With PET-OMat-S (machine-learned potential), we obtain for the neutral Te vacancy (next to 3 Ni and 1 Ti) in Ni₂TiTe₃ in P2₁/m (24-atom supercell, elemental reference states) (remark: doubtful: it includes the strain energy of another functional's geometry) a formation energy of 2.60 eV.
With r2SCAN, we obtain for the neutral Ti vacancy (site 3 of 4) in PdRu₃Ti₈ in P4/mmm (48-atom supercell, elemental reference states) a formation energy of 3.60 eV.
Calculations on the neutral S vacancy (site 4 of 6) in Zn₅CdS₆ in Cm (48-atom supercell, elemental reference states) with LDA (remark: doubtful: it includes the strain energy of another functional's geometry) yield a formation energy of 4.43 eV.
Calculations on the neutral Pb vacancy (site 3 of 4) in Pb₇Se₆Te in R3̄m (42-atom supercell, elemental reference states) with HSE06 (remark: doubtful: it includes the strain energy of another functional's geometry) yield a formation energy of 2.56 eV.
With MACE-MPA-0 (machine-learned potential), we obtain for the neutral Co vacancy (site 2 of 5) in Co₃Nb in P3m1 (Co-rich limit, 36-atom supercell) (remark: not the ground state) a formation energy of 2.02 eV.
With r2SCAN, we obtain for a neutral Te-on-S antisite (site 3 of 4) in Pt5S4Se3Te3 in P3m1 (45-atom cell, from the pure elements) (remark: doubtful: it includes the strain energy of another functional's geometry) a formation energy of -0.11 eV.
Calculations on the neutral Al vacancy (next to 9 Al and 3 Cu) in Al₁₀CuMo in P1̄ (36-atom supercell, elemental reference states) with HSE06 (remark: doubtful: it includes the strain energy of another functional's geometry) yield a formation energy of 0.11 eV.
Calculations on a neutral Pt vacancy (next to 4 Pd and 8 Pt) in Pt6PdSn in P4/mmm (32-atom cell, from the pure elements) with PBEsol yield a formation energy of 1.71 eV.
Calculations on a neutral La-on-Y antisite defect in LuYLa₂O₆ in P2₁/c (40-atom supercell, elemental reference states) with PET-OMat-S+D3(BJ) (machine-learned potential) yield a formation energy of 1.17 eV.
With PET-OMat-S (machine-learned potential), we obtain for neutral H at an interstitial site in In₂Zr₉Mg in P4/mmm (24-atom supercell, elemental reference states) a formation energy of -0.80 eV.
Calculations on a neutral S-on-Se antisite defect (site 1 of 2) in a sheet of Hf₃S₃Se₂Te (27-atom supercell, elemental reference states) with WC (remark: doubtful: it includes the strain energy of another functional's geometry) yield a formation energy of -0.48 eV.
With PET-OMAD-S (machine-learned potential), we obtain for a neutral Au vacancy (site 3 of 3) in Y2Au4ZnGa3 in P-4m2 (30-atom cell, from the pure elements) a formation energy of 1.42 eV.
Calculations on a neutral Au-on-Ta antisite defect in AuTaHf₂ in P4/mmm (32-atom supercell, elemental reference states) with r2SCAN yield a formation energy of -0.59 eV.
With r2SCAN, we obtain for a neutral Sr vacancy in Sr2Au6Zn3 in R-3c (44-atom cell, from the pure elements) a formation energy of 3.42 eV.
With PBEsol, we obtain for the neutral Sr vacancy in Ga₂Zn₂SrBa₂ in R3̄m (28-atom supercell, elemental reference states) a formation energy of 2.97 eV.
Calculations on a neutral P-on-S antisite defect in a sheet of ZnYPS (32-atom supercell, elemental reference states) with GAM yield a formation energy of 3.20 eV.
Calculations on the neutral Cu vacancy (next to 8 Al and 3 Ru) in Al₆Cu₂CoRu in P3m1 (40-atom supercell, elemental reference states) with r²SCAN+SOC yield a formation energy of 1.59 eV.
Calculations on a neutral Ga-on-B antisite defect (site 2 of 3) in AlGa₃B₄N₈ in Cm (32-atom supercell, elemental reference states) with MACE-MPA-0 (machine-learned potential) (remark: doubtful: it includes the strain energy of another functional's geometry) yield a formation energy of 1.87 eV.
Calculations on the neutral Te vacancy (site 1 of 3) in MoW₃S₅Te₃ in P3m1 (36-atom supercell, elemental reference states) with LDA (remark: doubtful: it includes the strain energy of another functional's geometry) yield a formation energy of 2.21 eV.
With r²SCAN+SOC, we obtain for a neutral Cd-on-Mg antisite defect (site 1 of 2) in Cd₂Mg₂Se₃Te in Cm (32-atom supercell, elemental reference states) (remark: doubtful: it includes the strain energy of another functional's geometry) a formation energy of 1.28 eV.
With PBEsol, we obtain for a neutral Ge-on-Pd antisite (4-fold site) in CaPd2GaGe in P4/nmm (30-atom cell, from the pure elements) a formation energy of 0.92 eV.
Calculations on the neutral Ba vacancy in IrBa₂O₄ in P4/mmm (28-atom supercell, elemental reference states) with HSE06 (remark: not the ground state; doubtful: it includes the strain energy of another functional's geometry) yield a formation energy of 7.15 eV.
With r²SCAN+D3(BJ), we obtain for the neutral Sn vacancy (next to 6 Se) in Sn₂ZrSSe₅ in Cm (27-atom supercell, elemental reference states) (remark: doubtful: the cell, or its vacuum, may be too small for this result) a formation energy of 3.72 eV.
Calculations on neutral N at an interstitial site in Al₅NiRu₅Nb in I4̄m2 (24-atom supercell, elemental reference states) with PBEsol yield a formation energy of 1.20 eV.
With r2SCAN, we obtain for a neutral Sn interstitial in Sn2SiGe2 in P1 (30-atom cell, from the pure elements) (remark: doubtful: it includes the strain energy of another functional's geometry) a formation energy of 3.59 eV.
With HSE06, we obtain for a neutral Ag vacancy in Ca2RuAgO6 in R3 (40-atom cell, from the pure elements) (remark: doubtful: the cell isn't fully relaxed) a formation energy of 1.29 eV.
With HSE06, we obtain for a neutral Si vacancy (next to 3 Ti and 3 W) in WTi5C4Si2 in P3m1 (48-atom cell, from the pure elements) (remark: doubtful: it includes the strain energy of another functional's geometry) a formation energy of 2.07 eV.
Calculations on the neutral Zr vacancy (11-fold site) in PdZr₆Te₂ in P31m (27-atom supercell, elemental reference states) with PBEsol yield a formation energy of 2.00 eV.
Calculations on a neutral Al-on-Mn antisite defect (next to 4 Fe and 4 Mn) in AlFeMn₂ in F4̄3m (32-atom supercell, elemental reference states) with r²SCAN+rVV10 yield a formation energy of -1.14 eV.
With r2SCAN, we obtain for a neutral Pt-on-Ni antisite in Pt3NiCuAl3 in R3 (32-atom cell, from the pure elements) a formation energy of -0.92 eV.
Calculations on a neutral Al interstitial in Al₄Y₄O₁₁ in Pm (38-atom supercell, elemental reference states) with r²SCAN+D3(BJ) yield a formation energy of 7.85 eV.
With r2SCAN, we obtain for the neutral Ru vacancy in RuZr₅Sb₃ in P6₃/mcm (36-atom supercell, elemental reference states) a formation energy of 0.37 eV.